When Ag$_{\mathrm{Pt}}$ in SnCuPdPt in I$\bar{4}$m2 (1 in 8) is calculated with GGA-PBEsol, the substitution energy E$_{sub}$ is 1.07 eV.
When Ge$_{\mathrm{Sb}}$ (site 2 of 2) in Ga$_{6}$P$_{3}$AsSb$_{2}$ in P3m1 (1 in 6) is calculated with PET-OMat-S (machine-learned potential), the substitution energy E$_{sub}$ is 0.12 eV.